Simulation summary

Compound, Symmetry, Case, Theory, Remark, Result
rhombohedral lithium thallium titanium chloride (LiTl₂TiCl₆), R3̄, "In_Tl defect, 1-in-8 replacement", OFR2, -, N(E) within ~0.4 eV of EF 0.403 states/eV per atom; spin polarization P close to the Fermi level 99.95 %; M_tot per cell 4 Bohr magnetons; largest local spin magnetic moment μ_spin 0.887 Bohr magnetons
monoclinic Ta-W-Mo compound Ta₂W₃Mo₂, C2/m, "neutral Ta_W defect (14-fold site), supercell size: 28 atoms", r²SCAN, -, N(E) within ~0.4 eV of EF 0.535 states/eV per atom
FeTi2O5, P-1, "neutral O vacancy (next to 1 Fe and 3 Ti), 32-atom cell", HSE06, -, calculated widest band gap in the vicinity of the Fermi level 1.450 eV; calculated energy of the lowest unoccupied state relative to the highest occupied state 1.450 eV; M_tot per cell 0.000 Bohr magnetons; largest local spin magnetic moment μ_spin 3.604 Bohr magnetons
rhombohedral caesium tribromide (112̄0) surface, R3̄m, thickness t = 6.4 Å, LDA, -, EA 4.82 eV
tetragonal Pt-Pd-Zn compound Pt₄PdZn₅ (101) surface, P4/mmm, thickness t = 11.2 Å, r²SCAN, -, calculated energy gap 0.00 eV
orthorhombic copper metagermanate, -, "Co_Ge defect, 1-in-6 replacement", N12, not the ground state; doubtful: it includes the strain energy of another functional's geometry, energy of substitution 3.29 eV
orthorhombic Cd₅Se₃Te₂, Imm2, -, TPSS, doubtful: it includes the strain energy of another functional's geometry, ΔEf -0.51 eV atom⁻¹
NiAs-type AlAs, P63/mmc, "V substituting for Al, 1 in 36", PBEsol, -, energy of substitution 0.26 eV
rhombohedral sodium cadmium manganese chloride (Na₂CdMnCl₆), R3, "neutral Mnᵢ defect, supercell size: 30 atoms", r²SCAN, -, M_tot per cell 20 Bohr magnetons; largest local spin magnetic moment μ_spin 4.526 Bohr magnetons
trigonal LaPtSbO₆, P312, -, MACE-MPA-0+D3(BJ) (machine-learned potential), -, C44 51.28 GPa; ν (Hill average) 0.345; isotropic aggregate VP 5.184 km s⁻¹; transverse acoustic velocity vT in polycrystalline form 2.521 km s⁻¹; θD from elastic constants 349.9 K
Ba3Ca3Mg2, C2/m, -, vdW-DF-cx, -, N(E) within ~0.4 eV of EF 1.125 states/eV per atom
orthorhombic W-Mo-Ru-Co compound WMoRu₅Co, Amm2, "Pd_Co defect, 1-in-4 replacement", PBEsol, -, energy of substitution -0.09 eV
tetragonal Nb-Ru-Fe compound NbRu₂Fe (110) surface, P4/mmm, thickness t = 6.6 Å, mBEEF, -, vacuum work function 4.70 eV
Sc4TiIr5, P4/mmm, "(110) surface, 4.4 Å film", HSEsol, -, calculated energy gap 0.00 eV
cubic magnesium cobalt gallium carbide (MgCo₆GaC₂), Fm3̄m, "neutral Co_Mg defect, supercell size: 40 atoms", r²SCAN, doubtful, M_tot per cell 27.37 Bohr magnetons
Sr2Ag4GaSn3, C222, "La substituting for Sr, 1 in 6", r²SCAN, -, N(E) within ~0.4 eV of EF 0.431 states/eV per atom